DFT results

LiMgPdSn-type GaNiCoMn by DFT-r2SCAN -> interband ε2 (3 eV) 14, interband ε2 (5 eV) 7.0